Compound	Space group	Method	Sommerfeld coefficient [mJ/(mol K²)]
Na2AgPb	F-43m	PBEsol with the coupling to phonons	4.88
Ra2CuZn	R3m	PBEsol with the coupling to phonons	8.38
rock-salt LaO	Fm-3m	PBEsol with the coupling to phonons	3.87
C1 O1 Zr2	R-3m, #166	PBEsol with the coupling to phonons	3.73
Pt1 Sr1 Tl2	Cmcm, #63	PBEsol with the coupling to phonons	7.52
BaAu	Pm-3m	PBEsol with the coupling to phonons	5.68
Pb2 Ru1 Zr6	P-62m, #189	PBEsol with the coupling to phonons	53.44
H8 Lu1 Ti3	Pm-3m, #221	PBEsol with the coupling to phonons	16.56
Ti3RhH4	P4/mmm	PBEsol with the coupling to phonons	14.25
Y2Pt2Tl	P4/mbm	PBEsol with the coupling to phonons	10.97
L21 ScPd2In	-	PBEsol with the coupling to phonons	6.93
Ag1 Bi1 Mg1	F-43m, #216	PBEsol with the coupling to phonons	1.86
L10 TiGa	P4/mmm, #123	PBEsol with the coupling to phonons	4.29
Sr6MgCd	P4/mmm	PBEsol with the coupling to phonons	17.29
Be3 Cu1	P6_3/mmc, #194	PBEsol with the coupling to phonons	2.94
LuIn2	P6/mmm	PBEsol with the coupling to phonons	3.80